Calculated properties

Calculations on CsTlRuBr$_6$ in P4$_2$/mmc, no. 131 with PET-OMat-S (machine-learned potential) yield a maximum zone-centre vibrational frequency of the computational cell of 226.2 cm-1 and an energy relative to the F-43m ordering of -1.751 meV/atom. With MVS, we obtain for Fe$_3$B in I-42m, no. 121 a magnetic moment per atom of 1.78 Bohr magnetons per atom. Calculations on La$_3$Li$_2$Ga$_2$ in C2/m, no. 12 (keeping the La$_3$Cu$_2$Ga$_2$ lattice) with r²SCAN yield a near-Fermi-level density of states (DOS, window half-width ≈ 0.2 eV) of 0.823 states/eV per atom. Calculations on C$_6$H$_{14}$N$_4$O$_4$Te$_2$ in P-1, no. 2 with r2SCAN+D3(BJ) yield a lowest ω$_{opt}$(Γ) (< 0 if imaginary) of 39.60 cm-1. Calculations on YAuTe$_2$ in P-3m1, no. 164 (keeping the YAgTe$_2$ lattice) with r²SCAN yield an average nearest-neighbor distance of 3.048 angstrom and an average Au-site bond length (6 nearest neighbors) of 3.027 angstrom. With MACE-MPA-0 (machine-learned potential), we obtain for AgRhGeS$_4$ in Imma, no. 74 a lowest ω$_{opt}$(Γ) (< 0 if imaginary) of 66.87 cm-1. With RPA@r2SCAN, we obtain for SiSe in Fm-3m, no. 225 a relative total energy (Cmc21 phase taken as zero) of 474.8 meV/atom. With r2SCAN+D3(BJ), we obtain for C2N2S2Se in Pnma a hole conductivity effective mass (directional harmonic mean) of 2.268 m₀. Calculations on V$_6$SnSi in Pm-3, no. 200 with r²SCAN yield a bulk modulus B$_0$ of 187 GPa. With r²SCAN, we obtain for AgCu$_2$BiF$_8$ in I-4, no. 82 (uniaxial strain ∥ [110]: -3.6%, transverse dimensions constant) an average nearest-neighbor distance of 1.959 angstrom, a shortest Cu nearest-neighbour distance of 1.889 angstrom and a maximum first-shell bond length around copper of 1.902 angstrom. Calculations on C$_{20}$H$_{28}$Cl$_2$O$_4$ in P2$_1$/c, no. 14 with rVV10 (remark: doubtful) yield a hole conductivity effective mass (directional harmonic mean) of 5.349 m₀. Calculations on C5H5ClIAs in P21/m (at 2 GPa) with TASK (remark: doubtful) yield a hole conductivity effective mass (directional harmonic mean) of 4.367 m₀. With HSE06+D3, we obtain for tetradymite-type Bi$_2$Te$_2$Se a volume per atom of 32.6 Å^3/atom. With TM, we obtain for LiBiO$_2$ in P2$_1$/m, no. 11 a calculated minimum direct band gap of 2.373 eV. With r²SCAN, we obtain for TiRuCoAl in Pmmm a lowest ω$_{opt}$(Γ) (< 0 if imaginary) of 207.3 cm-1. Calculations on Mg$_2$Pt$_4$B in Cmmm, no. 65 ((001)-plane biaxial strain: -2%) with r²SCAN yield a volume per atom of 14.5 Å^3/atom. With SevenNet-0 (machine-learned potential), we obtain for PtCoGeSi in Pm, no. 6 a bulk modulus B$_0$ of 154 GPa. With r²SCAN, we obtain for Ti$_2$RuNi$_2$Al$_5$ in P4/mmm, no. 123 a cell parameter a of 2.907 angstrom, a unit-cell edge length c of 16.40 angstrom, a theoretical density of 5.382 g cm⁻³ and an average nearest-neighbor distance of 2.595 angstrom. With MACE-MPA-0 (machine-learned potential), we obtain for Hg$_2$Cd$_3$Se$_4$Te in Imm2, no. 44 a VRH shear modulus G of 13.25 GPa, a Hill-averaged Young's modulus of 35.58 GPa, a polycrystalline Poisson's ratio ν (Hill average) of 0.343, a speed of sound (longitudinal, polycrystalline) of 3.000 km/s, a transverse acoustic velocity v$_T$ in polycrystalline form of 1.465 km/s and a θ$_D$ from elastic constants of 154.7 K. With r2SCAN+rVV10+SOC, we obtain for Ge$_5$H$_{10}$N$_2$Te$_2$ in C2/c, no. 15 (at a pressure of 6 GPa) a volume per atom of 12.5 Å^3/atom. Calculations on LaZnGa in Imma with PET-OMat-S (machine-learned potential) yield a formation energy from the elements of -0.48 eV per atom. With PBEsol+DMFT, we obtain for Sr$_6$FeCoC$_8$ in P-1, no. 2 (keeping the Ba$_6$FeCoC$_8$ lattice) a maximum long-time d-shell magnetic moment in the paramagnetic phase of 1.213 μB, a largest instantaneous d-shell magnetic moment of 1.822 μB and a quasiparticle mass enhancement factor m*/m$_b$ of 2.275. Calculations on C$_{18}$H$_{14}$N$_2$S$_4$ in P2$_1$/c, no. 14 ((100)-plane biaxial strain: +0.5%) with vdW-DF-C09 yield a calculated minimum direct band gap of 2.432 eV. Calculations on PuRhAl in P-62m, no. 189 with HSE (remark: not the ground state; doubtful: it relaxed to a cell whose proportions differ from the given one's by over 8%) yield a magnetic moment per atom of 1.78 Bohr magnetons per atom.